SiO2 on 4H-SiC(1-100), Si dangling bond (backed by three C) (charge -1; 0.2 Å into the 4H-SiC from the interface; nearest its centre are Si at 0.0 Å, C at 1.9 Å and C at 2.0 Å) in a stack / PBEsol on HSE06 geometries (remark: atoms' shifts narrowly missed their lab check; one small model of the interface) / initial-state Si 2p binding-energy shift caused by the defect (mean over 4 atoms 3.1 Å from the defect's centre, the higher in value of 2 sorts there): -0.52 eV / initial-state Si 2p binding-energy shift caused by the defect (mean over 3 atoms 3.2 Å from the defect's centre): -0.56 eV / initial-state O 1s binding-energy shift caused by the defect (one atom 3.3 Å from the defect's centre): -0.70 eV / initial-state O 1s binding-energy shift caused by the defect (mean over 2 atoms 3.5 Å from the defect's centre): -0.48 eV